Computed values

[r2SCAN+rVV10] titanium dioxide (TiO2) in Pnma, no. 62, neutral O monovacancy (2-fold site), 24-atom cell, O-rich growth conditions (remark: doubtful: it includes the strain energy of another functional's geometry): defect formation energy = 6.28 eV
[SevenNet-0 (machine-learned potential)] ordered ZrGe0.5Si0.5O4 in I-4, no. 82, neutral Zr monovacancy (site 2 of 2), 24 atoms per supercell, pure elements as reference: defect formation energy = 15.99 eV
[PBEsol] HfSSe, neutral S monovacancy in a sheet, 36 atoms per supercell, pure elements as reference (remark: doubtful: it includes the strain energy of another functional's geometry): defect formation energy = 3.48 eV
[optB88-vdW] SnMoS2Se2 in P3m1, neutral S-on-Mo antisite (site 1 of 2), 36-atom cell, from the pure elements (remark: doubtful: it includes the strain energy of another functional's geometry): defect formation energy = 4.31 eV